Simulation summary

the aqueous conversion of [Cu(C6H5O7)(H2O)]²⁻ (roughly tetrahedral, singlet, ligand bound by 1 alcohol OH and 2 carboxyl O, protonated at coordinated alcohol O) to [Cu(C6H5O7)(H2O)]²⁻ (T-shaped, singlet, ligand bound by 1 alcohol OH and 1 carboxyl O, protonated at coordinated alcohol O), ligand, in any protonation state: citrate by r²SCAN-D4/SMD//B3LYP-D4 with no outer waters (remark: not checked against measurements) => standard free energy change ΔG° at 25 °C 3.0 kJ/mol
the aqueous conversion of [VO(H2O2)(O2)2]⁻ (pentagonal pyramidal, singlet, ligand bound by 4 O and 1 OH, protonated at O and coordinated O) to [VO(HO2)2(O2)]⁻ (pentagonal pyramidal, singlet, ligand bound by 4 O and 1 OH, protonated at O and coordinated O), balanced by liquid water; ligand, in any protonation state: peroxide by ωB97M-V/SMD//B3LYP-D4 with 12 explicit outer waters and a learned potential's vibrations (remark: not checked against measurements; unsure by about 10 kJ/mol) => standard free energy change ΔG° at 25 °C 6.0 kJ/mol
the aqueous conversion of [Ce(C2H5O7P2)(OH)(H2O)5]⁻ (square antiprismatic, doublet, ligand bound by 2 phosphoryl O, protonated at alcohol O and phosphoryl O) to [Ce(C2H5O7P2)(OH)(H2O)3]⁻ (octahedral, doublet, ligand bound by 2 phosphoryl O, protonated at alcohol O and phosphoryl O), balanced by liquid water; ligand, in any protonation state: 1-hydroxyethane-1,1-diphosphonate by PBE0-D3(BJ)/SMD//B3LYP-D4 with no outer waters (remark: not checked against measurements) => standard free energy change ΔG° at 25 °C -16.8 kJ/mol
aqueous conversion of [Bi(H2PO4)(H2O)7]²⁺ (square antiprismatic, singlet, ligand bound by 1 phosphoryl O, protonated at phosphoryl O ×2) to [Bi(H2PO4)(H2O)5]²⁺ (pentagonal pyramidal, singlet, ligand bound by 1 phosphoryl O, protonated at phosphoryl O ×2), balanced by liquid water; ligand, in any protonation state: phosphate by LC-ωPBE-D3(BJ)/SMD//B3LYP-D4 with no outer waters (remark: not checked against measurements) => standard free energy change ΔG° at 25 °C -3.2 kJ/mol
aqueous conversion of [Zn(C6H5N3)(H2O)5]²⁺ (octahedral, singlet, ligand bound by 1 ring N, protonated at ring N) to [Zn(C6H5N3)(H2O)4]²⁺ (trigonal bipyramidal, singlet, ligand bound by 1 ring N, protonated at ring N), balanced by liquid water; ligand, in any protonation state: benzotriazole by PBE0-D3(BJ)/SMD//B3LYP-D4 with no outer waters (remark: not checked against measurements) => standard free energy change ΔG° at 25 °C 7.0 kJ/mol
aqueous conversion of [Ti(C6H5O)(OH)3(H2O)] (distorted trigonal bipyramidal, singlet, ligand bound by 1 phenolic O) to [Ti(C6H6O)(OH)4] (trigonal bipyramidal, singlet, ligand bound by 1 phenolic OH), balanced by liquid water; ligand, in any protonation state: phenolate by r²SCAN-D4/SMD//B3LYP-D4 with no outer waters (remark: not checked against measurements) => standard free energy change ΔG° at 25 °C 20.0 kJ/mol
aqueous conversion of [In(C3H2O4)2(H2O)2]⁻ (octahedral, singlet, ligand bound by 4 carboxyl O) to [In(C3H2O4)(C3H3O4)(OH)(H2O)2]⁻ (octahedral, singlet, ligand bound by 3 carboxyl O, protonated at carboxyl O), balanced by liquid water; ligand, in any protonation state: malonate by PBE0-D3(BJ)/SMD//B3LYP-D4 with no outer waters (remark: not checked against measurements; a structure keeps a stray imaginary mode) => standard free energy change ΔG° at 25 °C 27.3 kJ/mol
aqueous conversion of [Sn(NO3)(H2O)3]⁺ (seesaw, singlet, ligand bound by 1 O) to [Sn(NO3)(H2O)4]⁺ (square pyramidal, singlet, ligand bound by 1 O), balanced by liquid water; ligand, in any protonation state: nitrate by ωB97M-V/SMD//B3LYP-D4 with 12 explicit outer waters and a learned potential's vibrations (remark: not checked against measurements; unsure by about 10 kJ/mol) => standard free energy change ΔG° at 25 °C 11.0 kJ/mol
aqueous conversion of [Sb(HPO4)(OH)2(H2O)]⁻ (seesaw, singlet, ligand bound by 1 phosphoryl O, protonated at phosphoryl O) to [Sb(H2PO4)(OH)3]⁻ (seesaw, singlet, ligand bound by 1 phosphoryl O, protonated at phosphoryl O ×2), balanced by liquid water; ligand, in any protonation state: phosphate by PBE0-D3(BJ)/SMD//B3LYP-D4 with no outer waters (remark: not checked against measurements) => standard free energy change ΔG° at 25 °C -3.7 kJ/mol
aqueous conversion of [Sr(C2O4)(H2O)6] (square antiprismatic, singlet, ligand bound by 2 carboxyl O) to [Sr(C2O4)(H2O)6] (capped octahedral, singlet, ligand bound by 1 carboxyl O), ligand, in any protonation state: oxalate by ωB97M-V/SMD//B3LYP-D4 with no outer waters (remark: not checked against measurements) => standard free energy change ΔG° at 25 °C 13.8 kJ/mol
the aqueous conversion of [B(H3SiO4)(OH)3]⁻ (tetrahedral, singlet, ligand bound by 1 O, protonated at O ×3) to [B(H2SiO4)(OH)2]⁻ (trigonal planar, singlet, ligand bound by 1 O, protonated at O ×2), balanced by liquid water; ligand, in any protonation state: silicate by LC-ωPBE-D3(BJ)/SMD//B3LYP-D4 with no outer waters (remark: not checked against measurements) => standard free energy change ΔG° at 25 °C 5.3 kJ/mol
aqueous conversion of [La(C6H4O2)(H2O)7]⁺ (capped square antiprismatic, singlet, ligand bound by 2 phenolic O) to [La(C6H4O2)(H2O)6]⁺ (dodecahedral, singlet, ligand bound by 2 phenolic O), balanced by liquid water; ligand, in any protonation state: catecholate by ωB97M-V/SMD//B3LYP-D4 with no outer waters (remark: not checked against measurements) => standard free energy change ΔG° at 25 °C 1.7 kJ/mol